DFT results

Hf2GaAl (space group Cmmm), +2% biaxial strain in the (010) plane, other dimensions held by DFT (LDA) (remark: doubtful) => average electron speed at the Fermi level 4.396 10⁵ m/s
HfTiN2 (space group P-6m2), -3% biaxial strain in the (11-20) plane by DFT-PBE (remark: doubtful) => average electron speed at the Fermi level 4.478 10⁵ m/s